arsenic(III) telluride (As2Te3) (space group P2_1/c, no. 14)
functional: G0W0 with spin-orbit coupling
computed VBM–CBM gap: 1.14 eV
experimental value: band gap = 1.0 eV

Ag2Hg2PdF18 (space group P-3, no. 147)
functional: HSEsol
computed VBM–CBM gap: 3.00 eV

YScS3 (space group Pnma)
functional: hybrid DFT (HSE06)
computed VBM–CBM gap: 2.76 eV

In2VO4(AsO4) (space group Pmmn, no. 59)
functional: hybrid DFT (HSE06)
computed VBM–CBM gap: 4.06 eV

NaTaMoO6 (space group Cc, no. 9)
functional: hybrid DFT (HSE06)
computed VBM–CBM gap: 3.59 eV

ordered Sn0.5Si0.5O2 (space group I4_1/amd, no. 141)
functional: hybrid DFT (HSE06)
computed VBM–CBM gap: 4.25 eV

Cd9In14GeS32 (space group C2/m, no. 12)
functional: hybrid DFT (HSE06)
computed VBM–CBM gap: 1.63 eV

CaLa2ZrO6 (space group P2_1, no. 4)
functional: hybrid DFT (HSE06)
computed VBM–CBM gap: 5.96 eV

Mg3W4Se4S4Cl6 (space group P3)
functional: G0W0 with spin-orbit coupling
computed VBM–CBM gap: 2.22 eV

CaScBO4 (space group Pnma, no. 62)
functional: hybrid DFT (HSE06)
computed VBM–CBM gap: 6.02 eV

InTaN2 (space group Pbca, no. 61)
functional: hybrid DFT (HSE06)
computed VBM–CBM gap: 1.27 eV

LiAcMg7Zn15N16 (space group P3m1, no. 156)
functional: r²SCANh
computed VBM–CBM gap: 1.46 eV